DFT results

Boltzmann equation in r2SCAN+rVV10 run on Ag3SbTe3 (R-3) finished: mean width of the phonons, as a share of their frequency, at 300 K by the Boltzmann equation in r2SCAN = 15.00 %
r²SCAN run on kesterite CuZn2InS4 finished: magnetic moment = 0.00 μB per atom